With DFT-r2SCAN, we obtain for Mg$_3$Zr$_2$ in R-3m, No. 166 a n(Zr 4d) per atom summed over filled states of 3.2 and an occupied Zr 4d band centre relative to E$_F$ of -1.50 eV.